Calculated properties

tetragonal SnInCu₂La (P4/nmm, no. 129)
functional: r2SCAN meta-GGA
ρλ along the worst axis: 21.6 ×10⁻¹⁶ Ω m²

tetragonal Sc₅P₄S (I4/m, no. 87)
functional: r2SCAN meta-GGA
ρλ along the worst axis: 27.9 ×10⁻¹⁶ Ω m²

orthorhombic Mn₂Si (Pnma, no. 62)
functional: r2SCAN meta-GGA
ρλ along the worst axis: 26.9 ×10⁻¹⁶ Ω m²
transport spin polarization: 1 %

orthorhombic In₂PtPd₅ (Pbam, no. 55)
functional: r2SCAN meta-GGA
ρλ along the worst axis: 11.9 ×10⁻¹⁶ Ω m²

orthorhombic OsLuB₂ (Pnma, no. 62)
functional: r2SCAN meta-GGA
ρλ along the worst axis: 33.4 ×10⁻¹⁶ Ω m²

Hf2ZrNiIr2Al3 (Amm2)
functional: r2SCAN meta-GGA
ρλ along the worst axis: 59.4 ×10⁻¹⁶ Ω m²

tetragonal Ag₃CoTi₈ (P4/mmm, no. 123)
functional: r2SCAN meta-GGA
ρλ along the worst axis: 30.2 ×10⁻¹⁶ Ω m²
transport spin polarization: 11 %

triclinic Pt₇Rh₄Mo (P1̄, no. 2)
functional: r2SCAN meta-GGA
ρλ along the worst axis: 9.68 ×10⁻¹⁶ Ω m²

monoclinic PdCo₄S₈ (C2/m, no. 12)
functional: r2SCAN meta-GGA
ρλ along the worst axis: 126 ×10⁻¹⁶ Ω m²

hexagonal Al₃CuRh₂Hf₃ (P6̄2m, no. 189)
functional: r2SCAN meta-GGA
ρλ along the worst axis: 78.0 ×10⁻¹⁶ Ω m²

NiPtAl (I4mm)
functional: r2SCAN meta-GGA
ρλ along the worst axis: 9.79 ×10⁻¹⁶ Ω m²

monoclinic TiZr₂ScN₄ (P2/m, no. 10)
functional: r2SCAN meta-GGA
ρλ along the worst axis: 10.3 ×10⁻¹⁶ Ω m²

orthorhombic Al₄NiSr (Pmma, no. 51)
functional: r2SCAN meta-GGA
ρλ along the worst axis: 31.0 ×10⁻¹⁶ Ω m²

monoclinic CuPtCa₄ (C2/c, no. 15)
functional: r2SCAN meta-GGA
ρλ along the worst axis: 33.0 ×10⁻¹⁶ Ω m²

monoclinic Cu₂BS₃ (Cc, no. 9)
functional: r2SCAN meta-GGA
ρλ along the worst axis: 37.5 ×10⁻¹⁶ Ω m²

monoclinic In₃AgLa₃ (C2/m, no. 12)
functional: r2SCAN meta-GGA
ρλ along the worst axis: 63.5 ×10⁻¹⁶ Ω m²

tetragonal InIr₄La₂As₃ (P4̄m2, no. 115)
functional: r2SCAN meta-GGA
ρλ along the worst axis: 22.2 ×10⁻¹⁶ Ω m²

rhombohedral Y₈SiTe₃Se₃ (R3̄m, no. 166)
functional: r2SCAN+rVV10
ρλ along the worst axis: 56.4 ×10⁻¹⁶ Ω m²

tetragonal Pt₂Li₃As (I4₁/amd, no. 141)
functional: r2SCAN meta-GGA
ρλ along the worst axis: 30.2 ×10⁻¹⁶ Ω m²

Sc4VRu5 (P4/mmm)
functional: r2SCAN meta-GGA
ρλ along the worst axis: 20.3 ×10⁻¹⁶ Ω m²

hexagonal Pt₃Nd₇ (P6₃mc, no. 186)
functional: r2SCAN meta-GGA
ρλ along the worst axis: 35.5 ×10⁻¹⁶ Ω m²

monoclinic AgPt₃Ba₆ (P2₁/m, no. 11)
functional: r2SCAN meta-GGA
ρλ along the worst axis: 67.3 ×10⁻¹⁶ Ω m²

hexagonal InY₂C (P6₃/mmc, no. 194)
functional: r2SCAN meta-GGA
ρλ along the worst axis: 135 ×10⁻¹⁶ Ω m²

monoclinic Ag₂Sr₃Si₄ (C2/m, no. 12)
functional: r2SCAN meta-GGA
ρλ along the worst axis: 70.4 ×10⁻¹⁶ Ω m²